Calculated properties

| formula | case | functional | remark | result |
|---|---|---|---|---|
| amorphous MgSiO3 | reaction Si-O + HF → Si-F + H-O of one molecule with one Si-O bond, at one 1.59 Å bond picked for a low transition state, with the attacked Si bonded to 4 O, and the leaving O to 1 Si and 2 Mg at angles of 90° and 135° to the bond | rev-vdW-DF2 on r2SCAN+rVV10 geometries | the same calculation in r2SCAN+rVV10 missed its lab check on reaction energies; a learned potential made the glass; other bonds change too; the search is unsure in glasses with a metal; the attacked bond doesn't fully break; counted from a lower form of the glass | energy of the product minus that of the free molecule plus the empty glass -0.24 eV |
| the reaction H2O* + Cl* → HCl* + OH* on Al-terminated Al3Ti(110) | - | optB88-vdW//rev-vdW-DF2 | not checked against measurements | reaction energy at infinite separation of the adsorbed species 0.37 eV |